Simulation summary

We ran PBEsol on Si: the Si(001) surface with 2 Cl and 2 Ge added, structure ef50ae and found that its net change in energy since the start is 0.13 eV.